{"compound": "orthorhombic (Pca2_1) Hf0.5Zr0.5O2(001) ferroelectric capacitor with Ta(110) electrodes at zero bias", "system": "8 cation planes thick, ordered alloy, bcc Ta strained to fit the film, abrupt single-domain model, polarization counted from cubic fluorite, polarized from bottom to top, with one O moved from the film's outermost layer into the electrode at the bottom interface, one per 79 Å², neutral cell", "method": "LDA on r²SCAN+rVV10 geometries", "remark": "the same calculation in r2SCAN+rVV10 missed its lab check", "O transfer energy from the film into the electrode [eV]": 0.83}
{"compound": "a shorted capacitor of polar (Pca21) HfO2 (001) between RuAl(110) electrodes", "system": "8 cation planes thick, CsCl-type RuAl strained to fit the film, abrupt single-domain model, polarization counted from cubic fluorite, polarized from bottom to top, with one O moved from the film's outermost layer into the electrode at the bottom interface, one per 79 Å², neutral cell", "method": "PBEsol on r²SCAN+rVV10 geometries", "remark": "the same calculation in r2SCAN+rVV10 missed its lab check", "O transfer energy from the film into the electrode [eV]": 2.24}